Simulation summary

When the gas-phase dissociative electron attachment e⁻ + GaCl(OEt) → Ga(OEt) + Cl⁻ is calculated with CCSD(T)//ωB97X-D3(BJ) (remark: not checked against measurements), the thermochemical threshold energy at 0 K is -1.43 eV.
When the gas-phase dissociative electron attachment e⁻ + Zr(vinyl)4 → Zr(vinyl)3 + C2H3⁻ is calculated with r²SCAN-D4//ωB97X-D3(BJ) (remark: not checked against measurements), the thermochemical threshold energy at 0 K is 2.54 eV.